At the PET-MAD level, the (10-10) surface plane of La-Ir-Sn compound LaIrSn in P-62m shows a MLIP molecular adsorption energy of CH$_{4}$ (MLIP-relaxed structures) of -0.21 eV and a CH$_{4}$ dissociation final-state energy E$_{FS}$ (adjacent fragments, ML potential energies and geometries) of -0.10 eV.
According to PET-MAD, the (210) surface plane of La-Ir-Zn compound LaIrZn in Pnma has a MLIP molecular adsorption energy of CH$_{4}$ (MLIP-relaxed structures) of -0.33 eV.